{"formula": "Ru2Ir9Co", "sg": "P4/mmm", "case": "at 4.5 gigapascals", "xc": "LDA", "density of electronic states g(E) within roughly 0.4 eV on either side of the Fermi level [states/eV per atom]": 1.004, "largest local spin magnetic moment μ_spin [μB]": 0.001}
{"formula": "FeCo9Pt2", "sg": "P3m1", "case": "+3% equibiaxial strain in (11-20)", "xc": "HSE06", "remark": "doubtful: the cells may be in different spin or electronic states, so their differences needn't come from the stated change", "density of electronic states g(E) within roughly 0.4 eV on either side of the Fermi level [states/eV per atom]": 0.314, "spin polarization around the Fermi energy [%]": -26.75, "largest local spin magnetic moment μ_spin [μB]": 3.171}